Simulation summary

the Si vacancy on Ni-terminated δ-Ni2Si(100), ideal cut, lowest-energy termination by r2SCAN (remark: this method missed its lab check on pure metals' adatoms; its lowest form is Ni vacancy plus Ni on Si's site; a lower path may exist; uses lower magnetic states in which it wasn't relaxed) => migration barrier (along [010]) 1.50 eV, activation energy of diffusion, formation plus migration (along [010], stoichiometric crystal at 300 °C) 2.95 eV, migration barrier counted from the lowest metastable state on its path (along [010]) 1.35 eV, saddle-point energy relative to the unreconstructed defect (along [010]) 1.23 eV, migration barrier (across [010]) 2.64 eV, activation energy of diffusion, formation plus migration (across [010], stoichiometric crystal at 300 °C) 4.08 eV